Calculated properties

Within r²SCAN, Eu₃O₆Si [Cmc2₁] is found to have a states at the Fermi level per eV per atom of its element (Eu 5d) of 0.044, a states at the Fermi level per eV per atom of its element (Eu 4f) of 3.05, a states at the Fermi level per eV per atom of its element (Si 3p) of 0.009 and a states at the Fermi level per eV per atom of its element (O 2p) of 0.075.
AlCoGaO₄ [P4₁] was studied in r2SCAN+U, where its electrons per atom (filled shells, Al 3p) equals 0.6, its band centre from the valence band top (filled shells, Al 3p) equals -4.94 eV, its electrons per atom (filled shells, O 2p) equals 5.1 and its band centre from the valence band top (filled shells, O 2p) equals -3.71 eV.
K₂H₂P₂O₆·2H₂O [P2₁/c] was studied in r²SCAN, where its bulk over shear modulus equals 2.07, its longitudinal sound speed equals 4.73 km/s, its transverse sound speed equals 2.56 km/s, its mean sound speed equals 2.86 km/s, its Debye temperature equals 375 K and its minimum lattice thermal conductivity equals 1.1 W/(m K).
ORa₂Sb₂Zn₂ [P6₃/mmc] was studied in r2SCAN+rVV10, where its field gradient Vzz (Zn) equals -1.60 ×10²¹ V/m², its field gradient's asymmetry (Zn) equals 0.00, its quadrupole coupling size (Zn) equals 4.72 MHz, its highest NQR line (Zn) equals 1.42 MHz, its field gradient Vzz (Sb) equals -20.7 ×10²¹ V/m² and its field gradient's asymmetry (Sb) equals 0.00.
HfMnB4 [P6/mmm] was studied in r²SCAN, where its shear modulus equals 204 GPa, its Young's modulus equals 471 GPa, its Poisson ratio equals 0.16, its density equals 8.64 g/cm³, its hydrostatic bulk modulus equals 223 GPa and its universal anisotropy index equals 0.32.
BaBiPt [P-6m2] was studied in r2SCAN+rVV10, where its states at the Fermi level equals 0.76 per eV per atom.
Within r2SCAN+rVV10, Br₆HgPu [C2/m] is found to have a site moments (Pu) of 4.03 μB.
PTe₄Zr₄ [C2/m] was studied in r2SCAN+rVV10, where its elastic constant (C11) equals 109 GPa, its elastic constant (C12) equals 45.6 GPa, its elastic constant (C13) equals 28.3 GPa, its elastic constant (C22) equals 129 GPa, its elastic constant (C23) equals 17.5 GPa and its elastic constant (C33) equals 132 GPa.
Within r²SCAN, CaO₈PtV₂ [P-3m1] is found to have an energy above hull of 82 meV/atom, a cohesive energy of 5.51 eV/atom, a density of 4.59 g/cm³ and a formation energy with spin-orbit coupling of -2.197 eV/atom.
C₂SiTa₄Zn [P-6m2] was studied in r²SCAN, where its reflectance (450 nm) equals 48 %, its reflectance (550 nm) equals 48 %, its reflectance (633 nm) equals 51 % and its reflectance (650 nm) equals 52 %.
C25H24AgN8O3P [P1] was studied in r2SCAN+rVV10 shifted to the HSE06 gap, where its refractive index at long wavelengths equals 1.76, its electronic permittivity equals 3.08, its refractive index at 589 nm equals 1.80, its birefringence at long wavelengths equals 0.083, its birefringence at 589 nm equals 0.087 and its Abbe number equals 26.
Within r²SCAN, Al₁₄Mg₃O₂₄ [Cm] is found to have a mean Bader charge (Mg) of 1.75 e, a mean Bader charge (Al) of 2.58 e and a mean Bader charge (O) of -1.73 e.
Pt2Ag2Au3 [C2/m] was studied in r²SCAN, where its mean Bader charge (Pt) equals -0.15 e, its mean Bader charge (Ag) equals 0.28 e and its mean Bader charge (Au) equals -0.09 e.
Ru₇Si₆Zr₄ [Im-3m] was studied in r²SCAN, where its states at the Fermi level equals 0.51 per eV per atom.
In2BiTe [R-3m] was studied in r2SCAN+rVV10, where its field gradient Vzz (In) equals 0.39 ×10²¹ V/m², its field gradient's asymmetry (In) equals 0.00, its quadrupole coupling size (In) equals 7.27 MHz, its highest NQR line (In) equals 1.21 MHz, its field gradient Vzz (Bi) equals -6.78 ×10²¹ V/m² and its field gradient's asymmetry (Bi) equals 0.00.
Within r²SCAN, BaInPt₂Sn [P4/nmm] is found to have a reflectance (450 nm) of 43 %, a reflectance (550 nm) of 64 %, a reflectance (633 nm) of 69 % and a reflectance (650 nm) of 69 %.
Within r²SCAN, LaPd5 [P6/mmm] is found to have a bulk modulus of 140 GPa.
Co₃CuMg₂O₈ [R3m] was studied in r2SCAN+U, where its bulk over shear modulus equals 2.84, its longitudinal sound speed equals 7.42 km/s, its transverse sound speed equals 3.63 km/s, its mean sound speed equals 4.08 km/s, its Debye temperature equals 572 K and its minimum lattice thermal conductivity equals 1.8 W/(m K).
Within r²SCAN, NbPd₄Ta [Pmmm] is found to have a formation energy of -0.45 eV/atom.
The 119Sn Mössbauer spectrum of Hf₂Ir₃Sn₂ [R3m] was studied in r²SCAN, where its mean isomer shift against CaSnO3 or SnO2 equals 1.30 mm/s.
Within r²SCAN, InSn₅ [Cmmm] is found to have a mean Bader basin volume (In) of 25.2 Å³ and a mean Bader basin volume (Sn) of 27.5 Å³.
Within HSE, Ni₂O₉V₄ [Cc] is found to have a computed least direct gap of 1.63 eV.
Within r²SCAN, Cu₄NbPt [F-43m] is found to have a nearest neighbours (Cu–Cu) of 2.38 Å, a nearest neighbours (Nb–Cu) of 2.80 Å and a nearest neighbours (Pt–Cu) of 2.80 Å.
K5CoO2S [P4/mmm] was studied in r2SCAN+rVV10, where its electron mass (in the ab plane) equals 0.77 m_e and its electron mass (along c) equals 1.7 m_e.